Q: What does PBEsol+DMFT give for SrRh<sub>5</sub>P<sub>2</sub> (space group Immm)?
A: The largest persistent d-electron local moment in the paramagnet is 0.049 μB, the largest instantaneous d-electron local moment is 1.199 μB and the QP mass enhancement is 1.138.

Task: estimate the PBEsol+DMFT result for Fe<sub>6</sub>Pt<sub>3</sub>PdNi<sub>2</sub> (space group P4/mmm).
Answer: largest persistent d-electron local moment in the paramagnet 2.574 μB and largest instantaneous d-electron local moment 2.793 μB

Task: estimate the PBEsol+DMFT result for Ga substituting for Al in A15 Nb<sub>3</sub>Al (doped with 25% gallium).
Answer: largest persistent d-electron local moment in the paramagnet 0.183 μB and largest instantaneous d-electron local moment 1.742 μB

Task: estimate the PBEsol+DMFT result for Tc substituting for Re in NiRe<sub>2</sub>O<sub>8</sub> (space group P-3m1) (1 of 6 replaced).
Answer: largest persistent d-electron local moment in the paramagnet 1.806 μB and largest instantaneous d-electron local moment 1.873 μB

Task: estimate the PBEsol+DMFT result for Mn2GeI6 (space group P-31m) (remark: not the ground state).
Answer: largest persistent d-electron local moment in the paramagnet 4.875 μB and largest instantaneous d-electron local moment 4.888 μB

Q: What does PBEsol+DMFT give for LaRuFeP<sub>2</sub> (space group I-4m2)?
A: The largest persistent d-electron local moment in the paramagnet is 0.218 μB and the largest instantaneous d-electron local moment is 1.703 μB.

Q: What does PBEsol+DMFT give for Si substituting for Al in TiTa<sub>2</sub>AlC<sub>2</sub> (space group P6<sub>3</sub>/mmc) (1 of 8 replaced)?
A: The largest persistent d-electron local moment in the paramagnet is 0.039 μB and the largest instantaneous d-electron local moment is 1.523 μB.

Task: estimate the PBEsol+DMFT result for Cd substituting for Fe in B2 CoFe (1 of 16 replaced).
Answer: largest persistent d-electron local moment in the paramagnet 2.463 μB and largest instantaneous d-electron local moment 2.706 μB

Q: What does PBEsol+DMFT give for the neutral Ga vacancy in PdCuGaO<sub>4</sub> (space group Imma) (28-atom simulation cell)?
A: The largest persistent d-electron local moment in the paramagnet is 0.938 μB and the largest instantaneous d-electron local moment is 1.123 μB.

Task: estimate the PBEsol+DMFT result for ZrNbNiP (space group P2<sub>1</sub>/m).
Answer: largest persistent d-electron local moment in the paramagnet 0.137 μB, largest instantaneous d-electron local moment 1.743 μB and QP mass enhancement 1.142

Task: estimate the PBEsol+DMFT result for Pd<sub>3</sub>AgZn (space group C2/m).
Answer: largest persistent d-electron local moment in the paramagnet 0.015 μB and largest instantaneous d-electron local moment 0.538 μB

Q: What does PBEsol+DMFT give for Mn substituting for Fe in FePtNi<sub>2</sub> (space group P4/mmm) (1 of 8 replaced)?
A: The largest persistent d-electron local moment in the paramagnet is 3.730 μB and the largest instantaneous d-electron local moment is 3.861 μB.